Simulation summary

With r2SCAN meta-GGA, we obtain for Ta2Ir5Si [I4/mmm] an energy of formation of -0.65 eV per atom.
With r2SCAN+rVV10, we obtain for AuSnBO4 [P1] a volume of 11.9 Å³ per atom.
Calculations on LiMnOs3 [C2/m] with r2SCAN meta-GGA yield a volume of 14.6 Å³ per atom.
Calculations on Li3Co2CrO6 [P-3m1] with r2SCAN+U yield a net moment of 0.00 μB per atom.